MnFe2Pd3 (P4/mmm) was studied in GGA-PBEsol (remark: not the ground state), where its frequency of the lowest Γ-point optical mode (negative values denote imaginary frequencies) equals 84.57 cm⁻¹. Au5Mo (Cmmm) was studied in r²SCAN (remark: not the ground state), where its frequency of the lowest Γ-point optical mode (negative values denote imaginary frequencies) equals 59.23 cm⁻¹. Within PET-MAD-S 1.6 (machine-learned potential), BaNa4P2 (R-3m) is found to have a frequency of the lowest Γ-point optical mode (negative values denote imaginary frequencies) of 67.35 cm⁻¹. ordered SnS0.25Se0.5Te0.25 (Cmmm) was studied in DFT-LDA, where its frequency of the lowest Γ-point optical mode (negative values denote imaginary frequencies) equals -25.90 cm⁻¹.